Computed values

Q: What does r2SCAN+U give for orthorhombic Ru₂VO₄F₂ [Pmn2₁, #31]?
A: The magnetic moment per atom is 0.24 μ_B/atom.

Q: What does r2SCAN meta-GGA give for triclinic GaTa₃N₆ [P1, #1]?
A: The calculated direct gap Eg^dir is 0.99 eV.

Q: What does r2SCAN meta-GGA give for V6RuTl [Pm-3]?
A: The bulk modulus B is 198 GPa.

Task: estimate the r2SCAN+rVV10 result for Fe8Ge [R-3].
Answer: maximum on-site magnetic moment 2.76 Bohr magnetons, μ_0M_s 2.26 T, absolute spin polarisation at the Fermi level 17 % and lowest energy among non-FM spin configurations, referenced to FM 249 meV per magnetic atom

Q: What does r2SCAN meta-GGA give for L21 Ru₂FeSn?
A: The mass per unit volume is 10.58 g/cc, the decomposition energy (negative if stable) is -41 meV per atom, the E_coh per atom is 5.23 eV atom⁻¹ and the density of states at the Fermi level is 0.47 per eV per atom.

Q: What does r2SCAN meta-GGA give for cubic Nb₃N₄ [Fd3̄m, #227]?
A: The mass per unit volume is 6.57 g/cc, the decomposition energy (negative if stable) is 158 meV per atom, the E_coh per atom is 6.55 eV atom⁻¹ and the density of states at the Fermi level is 0.36 per eV per atom.

Task: estimate the r2SCAN+U result for monoclinic MnVO₄ [C2/c, #15].
Answer: shear modulus μ 50 GPa and tensile modulus 122 GPa

Q: What does HSE06 hybrid DFT give for tetragonal Cs₂HgMnCl₆ [I4/mmm, #139]?
A: The calculated bandgap is 2.06 eV.

Task: estimate the r2SCAN+U result for monoclinic NiTiSiO₅ [C2/m, #12].
Answer: calculated bandgap 3.25 eV

Task: estimate the r2SCAN meta-GGA result for monoclinic Y₂Zr₂O₇ (yttrium zirconate) [Pm, #6].
Answer: heat of formation -3.77 eV atom⁻¹
In the lab, Y2Zr2O7 (Fm-3m) shows a formation enthalpy of -985.18 kcal/mol, or -3.8838 eV/atom (298 K).

Task: estimate the r2SCAN+rVV10 result for orthorhombic Mg₃O₂S [Immm, #71].
Answer: average volume per atom 12.4 Å³/atom

Task: estimate the r2SCAN meta-GGA result for triclinic Sr₂Bi₃RuO₁₂ [P1̄, #2].
Answer: shear modulus μ 60 GPa and tensile modulus 153 GPa